AgGeF6 in P-1
functional: PET-MAD-S 1.6 (machine-learned potential)
shear modulus (Hill average): 16.22 GPa
Young's modulus (Hill average): 40.82 GPa
Poisson's ratio (Hill average): 0.258
longitudinal speed of sound in a polycrystal: 3.264 km/s
transverse speed of sound in a polycrystal: 1.864 km/s
elastic Debye temperature: 261.6 K

strontium zirconium oxide SrZrO3 in Cmcm
functional: SevenNet-l3i5 (machine-learned potential)
energy relative to the Pm-3m structure: -47.03 meV/atom

SiC in P3m1, ε_biax = +1.2% in the (10-10) plane
functional: DFT (PBEsol)
lattice constant c: 12.74 Å
density: 3.159 g/cm³
mean distance to the nearest neighbour: 1.889 Å
shortest distance from C to its first shell of neighbours: 1.888 Å
longest distance from C to its first shell of neighbours: 1.912 Å
strain normal to the (10-10) plane: -0.404 %
lab value: unstrained SiC (moissanite, P63mc): density = 3.22 g/cm³ (single crystal)

CaMgAsBr in Pmm2
functional: r2SCAN meta-GGA
electron effective mass: 0.23 electron masses

ordered Sn0.4Ge0.2Si0.4 in R3m, ε_biax = +1% in the (0001) plane
functional: DFT-LDA
calculated band gap: 0.00 eV

Pt3PdGe2Si2 in Pm
functional: DFT (PBE)
density of states within about 0.2 eV of the Fermi level: 0.254 states/eV per atom

delafossite AgTaN2
functional: DFT (PBE)
electron effective mass: 0.35 electron masses

EuAu4Sb12 in Im-3
functional: PBE+U
lattice constant a: 9.913 Å

Mn-Co-Ni compound MnCoNi in P3m1, +3% (0001) biaxial strain, out-of-plane dimension fixed
functional: DFT-LDA
calculated band gap: 0.00 eV

MoW2NbC4 in Pmm2, at 5 GPa
functional: rev-vdW-DF2
density of states within about 0.2 eV of the Fermi level: 0.360 states/eV per atom

ordered Sn0.5Si0.5O2 in I-4, ε_biax = -0.5% in the (110) plane
functional: HSE06@PBE
calculated band gap: 5.06 eV

titanium tin selenide TiSnSe in P3m1, lattice fixed to that of TiSnS
functional: WC
calculated band gap: 0.00 eV

WMo3S4Se4 in Pm, ε_biax = -1% in the (001) plane
functional: GFN1-xTB (tight binding)
remark: doubtful: it relaxed to a cell whose proportions differ from the given one's by over 8%
electron effective mass: 0.92 electron masses

ordered Ge0.25Si0.75O2 in Immm, sheared by +2.25% between the [010] and [100] axes
functional: PBE0@PBE
calculated smallest direct gap: 6.660 eV

Pt3Ni3GeSi2 in Pm
functional: MACE-MPA-0 (machine-learned potential)
volume: 13.4 Å³ per atom

molybdenum telluride MoTe2, 2D form, εyy = +1.6%, other strain components zero, y in-plane and ⊥ shortest lattice vector
functional: Stillinger-Weber (force field)
energy relative to the unstrained cell: 2.470 meV/atom
uniaxial stress, positive in tension: 1.329 N/m